Computed values

β-silicon nitride, S incorporated on the N sublattice, Wyckoff position 2c, coordinated by 3 Si at an average distance of 1.73 Å
functional: DD-RSH-CAM
remark: this method missed its lab check
highest thermodynamically stable charge state: 1 e
lowest charge state that is stable: -1 e

amorphous SiO2 surface at a coverage of 4.1 OH per nm², C atom (bonded to H and 2 C; one of 4 alike) of intact adsorbed MgCp2, surface concentration Γ = 0.69 nm⁻²
functional: r²SCAN ΔSCF on r²SCAN+rVV10 geometries
remark: its lab check passed, but had no case like this; one small patch, and a learned potential made the glass; the surface is metastable, as it has a lower form; partly dissociated, with a bond stretched by over 18%
C 1s core ionization energy (relative to the vacuum level of the surface with no adsorbate, calibrated using one experimental peak): 288.72 eV

gas-phase reaction Ta(NtBu)(NEtMe)3 + SiH4 → Ta(NtBu)H(NEtMe)2 + SiH3(NEtMe)
functional: transition-state theory on r²SCAN-D4//PBE0-D3(BJ)
remark: not checked against measurements; the saddle lies below the separated products
lg(k′/s⁻¹) at 200 °C and 100 Pa coreactant partial pressure, pseudo-first-order: -3.7
lg(k′/s⁻¹) at 300 °C and 100 Pa coreactant partial pressure, pseudo-first-order: -2.8
lg(k′/s⁻¹) at 400 °C and 100 Pa coreactant partial pressure, pseudo-first-order: -2.2

an isolated pair of neutral Ar and Os atoms, lowest electronic state found, relative to the separate atoms
functional: scalar-relativistic r²SCAN
remark: not checked against measurements; lacks spin-orbit coupling, which matters here
interaction energy ΔE_int at 1 Å: 139.9 eV
interaction energy ΔE_int at 1.1 Å: 88.71 eV
interaction energy ΔE_int at 1.2 Å: 57.31 eV
interaction energy ΔE_int at 1.3 Å: 37.46 eV
interaction energy ΔE_int at 1.4 Å: 24.67 eV
interaction energy ΔE_int at 1.5 Å: 16.37 eV

gaseous HfCl(OEt), name: chloro(ethoxo)hafnium
functional: r²SCAN-D4//ωB97X-D3(BJ)
remark: not checked against measurements; the spin-orbit correction may lower a closed shell slightly too much
IP_vert: 7.20 eV
adiabatic ionisation energy: 6.51 eV
electron affinity at the fixed neutral geometry: 0.65 eV
adiabatic electron affinity: 0.77 eV

HCl-exposed a-HfO2 (initially 6.7 OH/nm²), HCl uptake 5.0 nm⁻², removal of one surface atom as H2O(g), periodic surface cell, 1.20 nm² in area
functional: RPBE//r²SCAN+rVV10
remark: not checked against measurements; a rebuilt layer, which a real surface needn't reach; an upper bound; one patch of a glass that a learned potential made
ΔE_rem (minimum over sites found, any ligands supplied by the surface): 0.10 eV

C at the coincidence interface of Al(111) with Al2-terminated α-Al2O3(0001), interfacial solute density of one atom per 0.83 nm², 3:1 surface cells in coincidence at 30°, Al2O3 side strained by 2.8% and 2.8%
functional: DFT (PBEsol)
remark: the same calculation in r2SCAN missed its lab check; an idealized interface, with no sites tried inside the Al2O3; the interface's composition is only metastable; a lower, rearranged form isn't counted; the fracture surfaces are metastable; the conductor would break within itself first; the functionals rank two forms differently
Rice-Wang strengthening energy per solute atom (positive = strengthening, negative = embrittling), solute remaining on the Al2O3 surface: 0.43 eV

a free-standing (110) film of 8 cation layers cut from monoclinic (P21/c) Hf0.5Zr0.5O2, Hf and Zr in alternate planes, with 1 × (O replaced by NH) on each face per 38 Å² cell
functional: HSE06 on r²SCAN+rVV10 geometries
remark: not checked against measurements; sensitive to the arrangement of H
unsigned vacuum potential jump ΔV_vac between opposite faces: 0.04 eV
change in ionization potential relative to the bare film (from the bulk VBM, averaged over both surfaces): -0.28 eV